Within ωB97M-V//r2SCAN+rVV10 with a CCSD(T) cluster correction, the etch step (*GeH)(*Si)2Si(OH) + HF(g) → (*GeH)(*Si)SiF(OH) + *SiH (HF breaking the Si-Si back bond) on OH- and H-capped Si$_{0.5}$Ge$_{0.5}$(100) (each dimer's Si bearing OH, its Ge bearing H, on alternate sides of the row) (Si site with starting neighbours O 1.66 Å, Si 2.35 Å, Si 2.37 Å, Ge 2.47 Å, cell area 1.22 nm²) (remark: r2SCAN+rVV10 missed its lab check on barriers; one random arrangement of the alloy) is found to have an activation barrier (from the adsorbed state) of 2.00 eV, a transition-state energy (relative to the separated reactants) of 1.37 eV and a reverse barrier of 2.35 eV. Within HSE06, interstitial oxygen near the interface between amorphous Al$_2$O$_3$ and the underlying amorphous InGa$_3$Zn$_2$O$_8$ (in a-InGa$_3$Zn$_2$O$_8$ 2.2 Å from interface 1, nearest neighbours 1 Al + 1 In + 1 Zn when q = +2, 2 Al + 1 Ga + 1 Zn when q = -2) (remark: one site in one model) is found to have a net spin moment (charge state 0) of 0.00 μB, a length of the O atom's shortest bond, to O (charge state 0) of 1.491 Å and an intrinsic atomic orbital (IAO) charge of the O atom (charge state 0) of -0.49 e. Within r2SCAN+rVV10, ClF3 adsorbed on hydroxylated monoclinic HfO2(001), with 7.6 bridging OH per nm² (coverage 0.95 per nm², intact) (remark: not checked against measurements; partly dissociated, with a bond stretched by over 18%; at best metastable, as a reacted form is lower in r2SCAN+rVV10) is found to have an adsorption energy (negative if bound) of -1.23 eV. Within rev-vdW-DF2, IrF$_6$ on CO-precovered Ir(111) (5.8 CO/nm²) (surface cell area 1.03 nm²) (remark: this method missed its lab check on clean surfaces) is found to have an adsorption energy (negative if bound) of -2.28 eV. The reaction O-Sb(NMe2)2* + H2O + H2O → O-Sb(NMe2)(OH)* + HNMe2 + H2O (co-reactant's ligand exchange; following O-H* + Sb(NMe2)3 → O-Sb(NMe2)2* + HNMe2; the grafted Sb is bonded to one O of the surface) on low-cristobalite SiO$_2$(101) with 4.9 single silanol groups per square nanometre (1.63 nm² surface cell) was studied in ωB97M-V//r2SCAN+rVV10 (remark: r2SCAN+rVV10 missed its lab check on barriers), where its activation barrier (from the adsorbed state) equals 0.60 eV, its transition-state energy (relative to the separated reactants) equals -0.47 eV, its reverse barrier (from the adsorbed products) equals 0.56 eV and its overall barrier (largest rise from any state to a later one, desorption included) equals 0.92 eV. Within ωB97M-V/SMD//B3LYP-D4, the aqueous cleavage of the Si-As bond of SiF3-AsH2 (a cluster model of arsenic-doped silicon) by water (associative route in pure H₂O, 3 explicit waters in addition to the reactants) (remark: this method missed its lab check) is found to have an electronic energy of the product complex relative to the separated reactants of -101.7 kJ/mol. The Be$_{Al}$-Zn$_{Al}$ complex in wurtzite AlN (charge -1, spin 1/2, about Cs symmetry, nucleus: N with 3 Al at 1.85 to 1.88 Å and 1 Zn at 1.98 Å, 3.36 Å from the atom with the most spin, mean of 2 alike) was studied in DD-PBE0 on HSE06 geometries, where its isotropic ¹⁴N hyperfine coupling a equals 1.86 MHz, its axial ¹⁴N hyperfine coupling b (A∥ = a + 2b) equals 2.16 MHz, its quadrupole coupling eQVzz/h of ¹⁴N equals 0.86 MHz and its net spin on the atom (in its Voronoi cell) equals 0.039 electrons. the reaction SiCH3* → CH3* + Si* on Si-terminated NiSi2(111) precovered with 5.2 CH3 per nm² (surface cell area 1.15 nm²) was studied in harmonic transition-state theory on optB88-vdW//rev-vdW-DF2 (remark: the same calculation in rev-vdW-DF2 missed its lab check on clean surfaces' barriers), where its log10 of the forward rate constant in s⁻¹ (200 °C) equals 1.9, its log10 of the forward rate constant in s⁻¹ (300 °C) equals 3.8, its log10 of the forward rate constant in s⁻¹ (400 °C) equals 5.2 and its log10 of the backward rate constant in s⁻¹ (300 °C, per site at unit coverages) equals 1.8. Within PBEsol on HSE06 geometries, F on O's site next to Ga on Al's site in α-Al2O3 (R-3c) (charge 0, spin 1/2, about C1 symmetry, nucleus: F with 3 Al at 1.80 to 2.10 Å, part of the defect, 2.29 Å from the atom with the most spin) (remark: this charge is never the stable one; in a test radical the isotropic part was over 25% off the all-electron value) is found to have an isotropic ¹⁹F hyperfine coupling a of 1255 MHz and an axial ¹⁹F hyperfine coupling b (A∥ = a + 2b) of 96.9 MHz. Within HSE06-D3(BJ)//r2SCAN+rVV10, the etch step CCl4(g) → CCl3 (on 2 Mg) + Cl (on 2 Mg), where the CCl3 is held only through its Cl, with no bond from its C to the surface (CCl4 breaking its C-Cl bond) on bare MgO(100) (1.41 nm² cell) (remark: not checked against measurements) is found to have an adsorption energy before reaction (negative if bound) of -0.69 eV. The defect pair of interstitial nitrogen and off-center fluorine substituting for ruthenium in Ru (P6$_3$/mmc, hexagonal) (periodic simulation cell of 96 sites) was studied in RPBE on rescaled r2SCAN geometries (remark: not checked against measurements; may include binding to the vacancy beside F; the interaction reaches far, so further shells and periodic images may matter), where its binding energy (of the most stable configuration found, positive if they attract) equals 1.210 eV. Within PBE0-D3(BJ) on r2SCAN+rVV10 geometries, one N2 molecule in amorphous HfAl2O5 (remark: not checked against measurements; a learned potential made the glass; for the intact gas, which may also react with the glass; in some cells the gas is partly an ion, which semilocal DFT favours, or one of the path's saddles is unconfirmed, so the barrier may be too low, or a lower path may be missing, or the gas reacts beyond the saddle) is found to have a barrier to permeation (highest point of the easiest path through the glass, relative to the free gas, median over 5 cells) of 4.86 eV. Within RPBE + harmonic transition-state theory on rescaled r2SCAN geometries and vibrations, S interstitial migration in TaN (P$\bar{6}$m2, hexagonal) (stable site: S in place of N, N pushed out, fastest path inside the (001) plane, 1 bar partial pressure of both H$_2$S and H$_2$, dilute, no compound forming) (remark: not checked against measurements; the small cell strains the interstitial, raising its energy; the small cell strains the saddle, raising its energy; a lower path may have been missed) is found to have a log10 of the permeability in atoms/(m s) (100 °C) of -131.9, a log10 of the permeability in atoms/(m s) (400 °C) of -64.5 and a log10 of the permeability in atoms/(m s) (800 °C) of -33.1. Within r2SCAN on HSE06 geometries, Co$_{Ti}$ in anatase (TiO$_2$) (charge -1, spin 2, about Cs symmetry, nucleus: Co with 6 O at 1.88 to 2.09 Å, part of the defect and with the most spin) (remark: not checked against measurements) is found to have a quadrupole coupling eQVzz/h of ⁵⁹Co of 180 MHz. The reaction Hf* + 4 F* + 3 Hhfac(g) → Hf vacancy + HfF(hfac)3(g) + 3 HF(g) at a top Hf atom (originally bonded to 6 F; already out on the surface, 6.3 Å from its lattice site) on surface-fluorinated monoclinic HfO$_2$($\bar{1}$11) (F coverage: 18.3 atoms/nm²) (with surface reconstruction, 1.31 nm² surface cell) was studied in r2SCAN+rVV10 (remark: this method missed its lab check on which materials etch; the surface has many rebuilt forms, and lower ones may exist; the surface is metastable, as it has a lower form), where its overall reaction energy per atom removed equals 1.99 eV. the dissociation step *Hf(NH$_3$)I → *HfI + *NH$_3$ on the (100) facet of HfN terminated by both Hf and N was studied in rev-vdW-DF2 (remark: this method puts whole depositions too far uphill), where its reaction energy (each species adsorbed separately) equals 0.09 eV.